First-principles data

| Formula | Symmetry | Method | Result |
|---|---|---|---|
| LaBi₂O₄Te | P4/mmm | r²SCAN | principal EFG component Vzz at the La site -13.5 ×10²¹ V/m²; EFG asymmetry (La) 0.00; magnitude of CQ(La) 67.2 MHz; highest zero-field quadrupole resonance frequency of the La nuclei 14.4 MHz; principal EFG component Vzz at the Bi site -20.9 ×10²¹ V/m²; EFG asymmetry (Bi) 0.00 |
| HfZrFe | C2/m | r²SCAN | principal EFG component Vzz at the Hf site 8.12 ×10²¹ V/m²; EFG asymmetry (Hf) 0.42; magnitude of CQ(Hf) 661 MHz; highest zero-field quadrupole resonance frequency of the Hf nuclei 139 MHz; principal EFG component Vzz at the Zr site 3.20 ×10²¹ V/m²; EFG asymmetry (Zr) 0.79 |
| titanium monosulfide | Pnma | r²SCAN | principal EFG component Vzz at the Ti site -1.23 ×10²¹ V/m²; EFG asymmetry (Ti) 0.36; magnitude of CQ(Ti) 7.34 MHz; highest zero-field quadrupole resonance frequency of the Ti nuclei 1.55 MHz; principal EFG component Vzz at the S site 1.51 ×10²¹ V/m²; EFG asymmetry (S) 0.07 |
| Sr₂Cu₄AlGe₃ | P4̄m2 | r²SCAN | principal EFG component Vzz at the Sr site 2.39 ×10²¹ V/m²; EFG asymmetry (Sr) 0.81; magnitude of CQ(Sr) 17.7 MHz; highest zero-field quadrupole resonance frequency of the Sr nuclei 2.78 MHz; principal EFG component Vzz at the Al site -2.29 ×10²¹ V/m²; EFG asymmetry (Al) 0.00 |